Calculated properties

compound & space group & theory & g(E$_{F}$) [per eV per atom] \\
\hline
AlBiPd$_{2}$ & P4/mmm & r2SCAN meta-GGA & 0.37 \\
AgNRhSr$_{2}$ & P4/mmm & r2SCAN meta-GGA & 0.40 \\
Ba$_{5}$Br$_{3}$P$_{5}$ & C2/m & r2SCAN+rVV10 & 0.13 \\
Ga$_{3}$Rh$_{4}$Sn & I4/mmm & r2SCAN meta-GGA & 0.31 \\
Bi$_{2}$Pt$_{2}$Te & P2$_{1}$/m & r2SCAN+rVV10 & 0.45 \\
Mg3ZrCo8 & R3m & r2SCAN meta-GGA & 0.87 \\
ScZr$_{5}$ & P$\bar{6}$2m & r2SCAN meta-GGA & 0.64 \\
Ni$_{5}$Ru & Cmmm & r2SCAN meta-GGA & 0.83 \\
Ga$_{2}$RuY$_{8}$ & C2/m & r2SCAN meta-GGA & 0.65 \\
Fe2CoPdN & P4/mmm & r2SCAN meta-GGA & 0.53 \\
FeGe & C2/m & r2SCAN meta-GGA & 0.45 \\
CaNi$_{2}$Zn$_{4}$ & I4/mmm & r2SCAN meta-GGA & 0.54 \\
LaScCu2Ga2 & P-3m1 & r2SCAN meta-GGA & 0.45 \\
Ba$_{3}$Cr$_{2}$NbO$_{9}$ & P$\bar{3}$m1 & r2SCAN+U & 0.10 \\
Ag$_{4}$Al$_{8}$Ca & I4/mmm & r2SCAN meta-GGA & 0.24 \\
FeCu6Zn5 & Cmmm & r2SCAN meta-GGA & 0.32 \\